harmonic transition-state theory on RPBE//rev-vdW-DF2 run on reaction Mo(PhEt)* → Mo(cyclo[C(CHCH3)CHCHCHCHCH])* + H* on Mo(321), PhEt: ethylbenzene (remark: an adsorbate's ring lies on the surface, and has nearly left its metal; the barrier may be too low, as DFT didn't follow the whole path) finished: log₁₀ of the forward rate constant kf (s⁻¹) at 200 °C = 12.5, log₁₀ of the forward rate constant kf (s⁻¹) at 300 °C = 12.7, log₁₀ of the forward rate constant kf (s⁻¹) at 400 °C = 12.8
harmonic transition-state theory on r2SCAN+rVV10//rev-vdW-DF2 run on the reaction cyclo[C(CH3)CH2CH2CH2CH]* → cyclo[C(CH3)CH2CH2CHCH]* + H* on Al-terminated D023-ZrAl3(110) (remark: the same calculation in rev-vdW-DF2 missed its lab check on barriers) finished: log₁₀ of the forward rate constant kf (s⁻¹) at 200 °C = 3.5, log₁₀ of the forward rate constant kf (s⁻¹) at 300 °C = 5.2, log₁₀ of the forward rate constant kf (s⁻¹) at 400 °C = 6.4, base-10 logarithm of the per-site reverse rate constant in s⁻¹ at 300 °C and unit coverages = 3.6, reactive sticking coefficient at 300 °C (log10) = -5.6
harmonic transition-state theory on r2SCAN+rVV10//rev-vdW-DF2 run on the reaction Rh(CH2CHCH2)(CO)* → Rh(CH2CHCH2)* + CO* on Si-terminated MnP-type RhSi(011) (axes b < a < c) precovered with 15.2 Si per nm², 1.58 nm² cell (remark: the same calculation in rev-vdW-DF2 missed its lab check on clean surfaces' barriers; the surface itself rearranges) finished: log₁₀ of the forward rate constant kf (s⁻¹) at 200 °C = 9.0, log₁₀ of the forward rate constant kf (s⁻¹) at 300 °C = 9.9, log₁₀ of the forward rate constant kf (s⁻¹) at 400 °C = 10.4, base-10 logarithm of the per-site reverse rate constant in s⁻¹ at 300 °C and unit coverages = 8.6
harmonic transition-state theory on optB88-vdW//rev-vdW-DF2 run on the reaction Ru(Me-amd)2(CO)2* → Ru(Me-amd)2(CO)* + CO* on Ru(10-15) precovered with 5.9 NH per nm², 1.69 nm² cell, Me-amd: N,N'-dimethylacetamidinate (remark: the same calculation in rev-vdW-DF2 missed its lab check on clean surfaces' barriers; the layer rearranges into a higher form than its reference, and a lower one may exist; the search may have missed a lower arrangement of the layer; may be too fast, as any rise to the separated fragments isn't counted) finished: log₁₀ of the forward rate constant kf (s⁻¹) at 200 °C = 9.1, log₁₀ of the forward rate constant kf (s⁻¹) at 300 °C = 9.7, log₁₀ of the forward rate constant kf (s⁻¹) at 400 °C = 10.2
harmonic transition-state theory on r2SCAN+rVV10//rev-vdW-DF2 run on the reaction SiH3CH3* → CH3* + SiH3* on Si-terminated NbSi2(10-12) precovered with 7.8 CH3 per nm², 1.53 nm² cell (remark: the same calculation in rev-vdW-DF2 missed its lab check on clean surfaces' barriers; the surface itself rearranges; the barrier may be far too high, as the path may not begin at the reactant's lowest pose; the layer rearranges into a higher form than its reference, and a lower one may exist; may include a further rebuilding of the surface; only an estimate, as no saddle converged) finished: log₁₀ of the forward rate constant kf (s⁻¹) at 200 °C = -4.3, log₁₀ of the forward rate constant kf (s⁻¹) at 300 °C = -1.9, log₁₀ of the forward rate constant kf (s⁻¹) at 400 °C = -0.1
harmonic transition-state theory on optB88-vdW//rev-vdW-DF2 run on reaction Ti(N(CH3)2)3(Cp)* + H* → Ti(N(CH3)2)3* + CpH* on Si-terminated TiSi(210) (axes b < c < a) (remark: the same calculation in rev-vdW-DF2 missed its lab check on barriers; the path may rise further; a lower path, on which other bonds change too, may exist; an H atom lies under the surface at this top, so a lower path may exist; only an estimate, as no saddle converged) finished: 200 °C forward rate constant per site at unit coverages, log10(k/s⁻¹) = 4.5, 300 °C forward rate constant per site at unit coverages, log10(k/s⁻¹) = 6.3, 400 °C forward rate constant per site at unit coverages, log10(k/s⁻¹) = 7.5, base-10 logarithm of the per-site reverse rate constant in s⁻¹ at 300 °C and unit coverages = 1.3
harmonic transition-state theory on RPBE//rev-vdW-DF2 run on reaction Ir(MeCp)(cod)* → Ir(cod)* + (MeCp)* on Ir(111) precovered with 7.4 O per nm², 1.61 nm² cell, cod: 1,5-cyclooctadiene (remark: includes a transfer of charge that depends on the cell, and is probably overstated; DFT didn't follow the whole path; may be too fast, as any rise to the separated fragments isn't counted; the reactant is unbound in this method, so this means little) finished: log₁₀ of the forward rate constant kf (s⁻¹) at 200 °C = -6.1, log₁₀ of the forward rate constant kf (s⁻¹) at 300 °C = -2.8, log₁₀ of the forward rate constant kf (s⁻¹) at 400 °C = -0.5
harmonic transition-state theory on optB88-vdW//rev-vdW-DF2 run on Rh(cyclo-CCHCHCHCH)(CH2CHCHCH2)* → Rh(CH2CHCHCH2)* + cyclo-CCHCHCHCH* on Rh(211) (remark: the same calculation in rev-vdW-DF2 missed its lab check on barriers; an adsorbate's ring lies on the surface, and has nearly left its metal; no saddle, and the path may rise further) finished: log₁₀ of the forward rate constant kf (s⁻¹) at 200 °C = 7.2, log₁₀ of the forward rate constant kf (s⁻¹) at 300 °C = 8.2, log₁₀ of the forward rate constant kf (s⁻¹) at 400 °C = 8.9
harmonic transition-state theory on optB88-vdW//rev-vdW-DF2 run on reaction WH2Cp2* + O* → WH2(cyclo[CCHCHCHCH])(Cp)* + OH* on W(110) (remark: the same calculation in rev-vdW-DF2 missed its lab check on barriers; an adsorbate's ring lies on the surface, and has nearly left its metal) finished: 200 °C forward rate constant per site at unit coverages, log10(k/s⁻¹) = -2.8, 300 °C forward rate constant per site at unit coverages, log10(k/s⁻¹) = 0.0, 400 °C forward rate constant per site at unit coverages, log10(k/s⁻¹) = 1.9, base-10 logarithm of the per-site reverse rate constant in s⁻¹ at 300 °C and unit coverages = 4.0
harmonic transition-state theory on optB88-vdW//rev-vdW-DF2 run on the reaction SiBrI* → SiI* + Br* on Mo/Si-terminated tetragonal MoSi2(110) (remark: the same calculation in rev-vdW-DF2 missed its lab check on barriers; no saddle, as the path falls straight to the products) finished: log₁₀ of the forward rate constant kf (s⁻¹) at 200 °C = 12.0, log₁₀ of the forward rate constant kf (s⁻¹) at 300 °C = 12.0, log₁₀ of the forward rate constant kf (s⁻¹) at 400 °C = 12.1, base-10 logarithm of the per-site reverse rate constant in s⁻¹ at 300 °C and unit coverages = 10.4
harmonic transition-state theory on RPBE//rev-vdW-DF2 run on Ta(NH)I3(a) + H(a) → Ta(NH)I2(a) + HI(a) on an ε-TaN(10-11) slab terminated by N atoms (remark: a pose with a barely broken bond is lower; the barrier may be far too high, as the path may not begin at the reactant's lowest pose) finished: 200 °C forward rate constant per site at unit coverages, log10(k/s⁻¹) = -16.1, 300 °C forward rate constant per site at unit coverages, log10(k/s⁻¹) = -11.0, 400 °C forward rate constant per site at unit coverages, log10(k/s⁻¹) = -7.4
harmonic transition-state theory on rev-vdW-DF2 run on reaction Zr(MeCp)2* + H* → Zr(MeCp)* + MeCpH* on Si-terminated ZrSi2(021) (axes c < a < b), MeCpH: 1-methylcyclopentadiene (remark: this method missed its lab check on barriers; the saddle is only one stage's, and another may be higher; DFT didn't follow the whole path) finished: 200 °C forward rate constant per site at unit coverages, log10(k/s⁻¹) = -9.2, 300 °C forward rate constant per site at unit coverages, log10(k/s⁻¹) = -5.2, 400 °C forward rate constant per site at unit coverages, log10(k/s⁻¹) = -2.4, base-10 logarithm of the per-site reverse rate constant in s⁻¹ at 300 °C and unit coverages = -5.5
harmonic transition-state theory on RPBE//rev-vdW-DF2 run on reaction Ni(tmeda)(CH3)Cl* + H* → Ni(tmeda)Cl* + CH4* on Al-terminated NiAl(100), tmeda: tetramethylethylenediamine (remark: a bond is so stretched that an adsorbate may be little more than its pieces) finished: 200 °C forward rate constant per site at unit coverages, log10(k/s⁻¹) = -4.8, 300 °C forward rate constant per site at unit coverages, log10(k/s⁻¹) = -2.0, 400 °C forward rate constant per site at unit coverages, log10(k/s⁻¹) = 0.0
harmonic transition-state theory on r2SCAN+rVV10//rev-vdW-DF2 run on reaction Al(CH3CH(CH2)CH3)3I* → Al(CH3CH(CH2)CH3)3* + I* on Al/Cu-terminated θ-CuAl2(101) (remark: the same calculation in rev-vdW-DF2 missed its lab check on barriers; no saddle was found on the path) finished: log₁₀ of the forward rate constant kf (s⁻¹) at 200 °C = 12.0, log₁₀ of the forward rate constant kf (s⁻¹) at 300 °C = 12.4, log₁₀ of the forward rate constant kf (s⁻¹) at 400 °C = 12.7, base-10 logarithm of the per-site reverse rate constant in s⁻¹ at 300 °C and unit coverages = 9.2
harmonic transition-state theory on optB88-vdW//rev-vdW-DF2 run on reaction Ni(acac)2* → Ni(CH3C(O)CHC(CH2)O)(acac)* + H* on Ni/Si-terminated NiSi(111) precovered with 2.6 H per nm², 1.54 nm² cell, acac: acetylacetonate (remark: the same calculation in rev-vdW-DF2 missed its lab check on clean surfaces' barriers; may be too fast, as any rise to the separated fragments isn't counted) finished: log₁₀ of the forward rate constant kf (s⁻¹) at 200 °C = -1.6, log₁₀ of the forward rate constant kf (s⁻¹) at 300 °C = 0.7, log₁₀ of the forward rate constant kf (s⁻¹) at 400 °C = 2.4, base-10 logarithm of the reaction probability per incident gas molecule at 300 °C, if not blocked by the layer = 0.0
harmonic transition-state theory on RPBE//rev-vdW-DF2 run on SiH2I2* → SiHI2* + H* step on Si-terminated Mo3Si(110) at a CO precoverage of 3.0 nm⁻², 1.35 nm² cell (remark: it may split as it lands) finished: log₁₀ of the forward rate constant kf (s⁻¹) at 200 °C = 12.3, log₁₀ of the forward rate constant kf (s⁻¹) at 300 °C = 12.5, log₁₀ of the forward rate constant kf (s⁻¹) at 400 °C = 12.6
harmonic transition-state theory on r2SCAN+rVV10//rev-vdW-DF2 run on decomposition of adsorbed SiH2I2 to adsorbed SiHI2 and adsorbed H on silicon-terminated C54 TiSi2(111) with 8.8 preadsorbed bromine atoms per square nanometer, 1.36 nm² cell (remark: the same calculation in rev-vdW-DF2 missed its lab check on clean surfaces' barriers; the surface itself rearranges; the layer rearranges into a lower form than its reference; the layer has a lower arrangement that the search missed; the barrier may be too high, as the path starts above the reactants' lowest state; counts from the reactant's rearranged layer; the top may be too high, as its layer is in a higher form than the reactant's; the search may have missed a lower arrangement of the layer; may include a further rebuilding of the surface; the layer is metastable) finished: log₁₀ of the forward rate constant kf (s⁻¹) at 200 °C = -10.3, log₁₀ of the forward rate constant kf (s⁻¹) at 300 °C = -6.3, log₁₀ of the forward rate constant kf (s⁻¹) at 400 °C = -3.4
harmonic transition-state theory on r2SCAN+rVV10//rev-vdW-DF2 run on reaction hfac* → CF3C(O)CC(CF3)O* + H* on Al/Cu-terminated η2-CuAl(001) (axes b < c < a), hfac: hexafluoroacetylacetonate (remark: the same calculation in rev-vdW-DF2 missed its lab check on barriers; a much lower path may exist) finished: log₁₀ of the forward rate constant kf (s⁻¹) at 200 °C = -3.9, log₁₀ of the forward rate constant kf (s⁻¹) at 300 °C = -0.8, log₁₀ of the forward rate constant kf (s⁻¹) at 400 °C = 1.4, base-10 logarithm of the per-site reverse rate constant in s⁻¹ at 300 °C and unit coverages = 4.2
harmonic transition-state theory on optB88-vdW//rev-vdW-DF2 run on the reaction Al(CH3)(Cp)* → Al(CH3)* + (Cp)* on Al/Rh-terminated RhAl(110) (remark: the same calculation in rev-vdW-DF2 missed its lab check on barriers; an adsorbate's ring lies on the surface, and has nearly left its metal) finished: log₁₀ of the forward rate constant kf (s⁻¹) at 200 °C = 11.0, log₁₀ of the forward rate constant kf (s⁻¹) at 300 °C = 11.5, log₁₀ of the forward rate constant kf (s⁻¹) at 400 °C = 11.8
harmonic transition-state theory on optB88-vdW//rev-vdW-DF2 run on the reaction Co(acac)3* → Co(CH3C(O)CHC(CH2)O)(acac)2* + H* on Co/Si-terminated CoSi(100) precovered with 1.3 acac per nm², 1.56 nm² cell, acac: acetylacetonate (remark: the same calculation in rev-vdW-DF2 missed its lab check on clean surfaces' barriers; may be too fast, as any rise to the separated fragments isn't counted) finished: log₁₀ of the forward rate constant kf (s⁻¹) at 200 °C = 1.8, log₁₀ of the forward rate constant kf (s⁻¹) at 300 °C = 3.0, log₁₀ of the forward rate constant kf (s⁻¹) at 400 °C = 3.9
harmonic transition-state theory on optB88-vdW//rev-vdW-DF2 run on the reaction RuCl2(CO)3* → RuCl2(CO)2* + CO* on Al-terminated RuAl(100) precovered with 3.7 C2H5 per nm², 1.07 nm² cell (remark: the same calculation in rev-vdW-DF2 missed its lab check on clean surfaces' barriers; the layer rearranges into a higher form than its reference, and a lower one may exist; may be too fast, as any rise to the separated fragments isn't counted) finished: log₁₀ of the forward rate constant kf (s⁻¹) at 200 °C = 1.1, log₁₀ of the forward rate constant kf (s⁻¹) at 300 °C = 3.0, log₁₀ of the forward rate constant kf (s⁻¹) at 400 °C = 4.3
harmonic transition-state theory on r2SCAN+rVV10//rev-vdW-DF2 run on splitting of surface-bound SiI3N(C(CH3)(NCH3))(CH3) into surface-bound SiI2N(C(CH3)(NCH3))(CH3) and one iodine adatom on the CoSi2(110) face terminated by both cobalt and silicon (remark: the same calculation in rev-vdW-DF2 missed its lab check on barriers; a lower, chelated state may have been missed; the saddle has no imaginary mode on a rigid slab; DFT didn't follow the whole path) finished: log₁₀ of the forward rate constant kf (s⁻¹) at 200 °C = 12.2, log₁₀ of the forward rate constant kf (s⁻¹) at 300 °C = 12.2, log₁₀ of the forward rate constant kf (s⁻¹) at 400 °C = 12.2
harmonic transition-state theory on rev-vdW-DF2 run on reaction W(CH3)6* → W(CH3)5* + CH3* on Si-terminated tetragonal WSi2(112) precovered with 4.8 CH3 per nm², 1.24 nm² cell (remark: this method missed its lab check on clean surfaces' barriers; the layer rearranges into a higher form than its reference, and a lower one may exist; may be too fast, as any rise to the separated fragments isn't counted) finished: log₁₀ of the forward rate constant kf (s⁻¹) at 200 °C = 0.5, log₁₀ of the forward rate constant kf (s⁻¹) at 300 °C = 2.6, log₁₀ of the forward rate constant kf (s⁻¹) at 400 °C = 4.0, base-10 logarithm of the reaction probability per incident gas molecule at 300 °C, if not blocked by the layer = -11.4
harmonic transition-state theory on r2SCAN+rVV10//rev-vdW-DF2 run on H elimination from adsorbed SiH3Cl to adsorbed SiH2Cl on Si-terminated PtSi(011) (lattice axes b < a < c) carrying 15.8 preadsorbed Si/nm², 1.58 nm² cell (remark: the same calculation in rev-vdW-DF2 missed its lab check on clean surfaces' barriers; the search may have missed a lower arrangement of the layer) finished: log₁₀ of the forward rate constant kf (s⁻¹) at 200 °C = 5.9, log₁₀ of the forward rate constant kf (s⁻¹) at 300 °C = 6.9, log₁₀ of the forward rate constant kf (s⁻¹) at 400 °C = 7.6, reactive sticking coefficient at 300 °C (log10) = -5.1
harmonic transition-state theory on optB88-vdW//rev-vdW-DF2 run on reaction Hf(N(CH3)2)(NH2)(Cp)* → Hf(N(CH3)2)Cp(NH)* + H* on Hf/N-terminated HfN(100) (remark: the same calculation in rev-vdW-DF2 missed its lab check on barriers; the barrier may be too low, as DFT didn't follow the whole path) finished: log₁₀ of the forward rate constant kf (s⁻¹) at 200 °C = 5.3, log₁₀ of the forward rate constant kf (s⁻¹) at 300 °C = 6.6, log₁₀ of the forward rate constant kf (s⁻¹) at 400 °C = 7.5, base-10 logarithm of the per-site reverse rate constant in s⁻¹ at 300 °C and unit coverages = -0.7